an adatom of Cl on the S face on free-standing monolayer MoSSe (Janus 2H); r²SCAN+rVV10 (remark: not checked against measurements); binding energy of the free neutral atom to the sheet (positive if bound) 0.89 eV
an adatom of Mg on free-standing monolayer 2H-MoSe2; r²SCAN+rVV10 (remark: not checked against measurements); binding energy of the free neutral atom to the sheet (positive if bound) 0.43 eV
isolated F adatom on 2% biaxially compressed free-standing monolayer 2H-WS$_{2}$; rev-vdW-DF2 (remark: not checked against measurements); binding energy of the free neutral atom to the sheet (positive if bound) 1.65 eV
B_i (intralayer) in free-standing monolayer 1T-HfS$_{2}$; HSE06 (remark: depends on the cell's size; not checked against measurements); binding energy of the free neutral atom to the sheet (positive if bound) 2.90 eV
B_i (intralayer) in free-standing monolayer 1T-PtSe$_{2}$; HSE06 (remark: not checked against measurements); binding energy of the free neutral atom to the sheet (positive if bound) 4.87 eV
an adatom of Ta on free-standing monolayer 2H-MoS2; HSE06 (remark: the same atoms are lower as another defect; not checked against measurements); binding energy of the free neutral atom to the sheet (positive if bound) 2.62 eV
an adatom of In on free-standing monolayer 1T-HfSe2; HSE06 (remark: depends on the cell's size; not checked against measurements); binding energy of the free neutral atom to the sheet (positive if bound) 1.84 eV
Pd_ad on free-standing ML GaS; rev-vdW-DF2 (remark: not checked against measurements); binding energy of the free neutral atom to the sheet (positive if bound) 2.12 eV